HSE06 (relaxed in HSE06) predicts that interstitial H in a-InGaZnO<sub>4</sub> at a reduced density of 5.53 g/cm³ (model 4 (168 atoms/cell), Fermi level at E<sub>C</sub>, reservoir ½H<sub>2</sub>) (remark: a learned potential made the glass; not checked against measurements) has a formation energy at the most stable site in charge state -1 (hydride only at charge -1) of 0.41 eV.

HSE06 hybrid DFT predicts that H_i defect in amorphous In-Ga-Zn oxide, cation ratio In:Ga:Zn = 2:1:1 (model 8 (171 atoms/cell), Fermi level at E<sub>C</sub>, reservoir ½H<sub>2</sub>) (remark: a learned potential made the glass; not checked against measurements) has a ΔE<sub>f</sub> of the most stable configuration among the sites, q = +1 of -1.45 eV and a formation energy at the most stable site in charge state -1 (hydride only at charge -1) of 0.88 eV.

r2SCAN meta-GGA gives hydrogen interstitial (H_i) in amorphous Ga-Zn oxide with Ga:Zn = 5:1 (model 8 (174 atoms/cell), Fermi level at E<sub>C</sub>, reservoir ½H<sub>2</sub>) (remark: a learned potential made the glass; not checked against measurements) a ΔE<sub>f</sub> of the most stable configuration among the sites, q = +1 of -0.36 eV, a formation energy at the most stable site in charge state -1 (hydride only at charge -1) of 0.50 eV and a formation energy at the energetically preferred site for a hydroxyl beside a pair of trapped electrons, net charge -1 of 0.35 eV.

HSE06 hybrid DFT predicts that O vacancy in amorphous In–Ga–Zn–O with a cation ratio In:Ga:Zn of 4:1:1 (model 7 (174 atoms/cell), Fermi level at E<sub>C</sub>, reservoir ½O<sub>2</sub>) (remark: a learned potential made the glass; not checked against measurements; corrected for the glass's own relaxation) has a ΔE<sub>f</sub> of the most stable configuration among the sites, q = 0 of 2.44 eV.

HSE06 hybrid DFT gives O vacancy in amorphous In–Ga–Zn–O with a cation ratio In:Ga:Zn of 5:1:3 (model 3 (168 atoms/cell), Fermi level at E<sub>C</sub>, reservoir ½O<sub>2</sub>) (remark: a learned potential made the glass; not checked against measurements) a ΔE<sub>f</sub> of the most stable configuration among the sites, q = +2 of 1.38 eV and a ΔE<sub>f</sub> of the most stable configuration among the sites, q = 0 of 2.66 eV.